{"formula": "fourth intermediate in the aqueous cleavage of the Si-N bond of Si(NH2)3-NH2 (a cluster model of silicon nitride) by H3PO4", "case": "4 further explicit waters, etchant at 1 mol/L, associative path; at this point: adduct", "xc": "B3LYP-D4/C-PCM", "Si–N distance to the leaving group [Å]": 1.978}
{"formula": "clean GaN (10-10) facet", "case": "reaction Mg(C5H5)2(g) → MgC5H5* + C5H5* (dissociative adsorption; MgC5H5 goes to the N atom and C5H5 to the Ga atom) at two top atoms that face each other across a trough (bare Ga and bare N), surface cell area 1.32 nm²", "xc": "r²SCAN+rVV10", "remark": "this method missed its lab check on barriers; a higher saddle may lie on the way; a lower path may exist; crowded by its periodic images; the saddle covers only a later part of the step; the saddle covers only part of the step", "backward reaction barrier [eV]": 0.18}